First-principles data

## CuLi2Si2 [I4_1/amd], wavelength: 633, thickness: 10
r2SCAN, for the best-conducting or the mean polarisation results
ħω_p of the lowest plasmon (most conductive polarisation or polarisation average): 16.07 eV

## In2Mg2Pd [P4/mmm], wavelength: 633, thickness: 10
r2SCAN, for the best-conducting or the mean polarisation results
ħω_p of the lowest plasmon (most conductive polarisation or polarisation average): 11.77 eV

## tetragonal CuZr2
r2SCAN+rVV10, for the best-conducting or the mean polarisation results
ħω_p of the lowest plasmon (most conductive polarisation or polarisation average): 15.41 eV

## AlAuCa [Pnma]
r2SCAN, for the best-conducting or the mean polarisation results
remark: above a zero of ε1 at 1.92 eV that is too damped to count
ħω_p of the lowest plasmon (most conductive polarisation or polarisation average): 12.63 eV

## GaMgPt [Pnma]
r2SCAN, for the best-conducting or the mean polarisation results
ħω_p of the lowest plasmon (most conductive polarisation or polarisation average): 17.12 eV

## RhSn2Sr [Cmcm]
r2SCAN, for the best-conducting or the mean polarisation results
ħω_p of the lowest plasmon (most conductive polarisation or polarisation average): 12.82 eV

## NaCaTa2N4 [R-3m]
r2SCAN+rVV10, for the best-conducting or the mean polarisation results
ħω_p of the lowest plasmon (most conductive polarisation or polarisation average): 1.41 eV

## CaPtP [P-6m2]
r2SCAN, for the best-conducting or the mean polarisation results
remark: above a zero of ε1 at 1.06 eV that is too damped to count
ħω_p of the lowest plasmon (most conductive polarisation or polarisation average): 14.60 eV